Calculated properties

1. Mn2HfWO8 (Cmmm): MS-PBEl volume 11.7 Å³/atom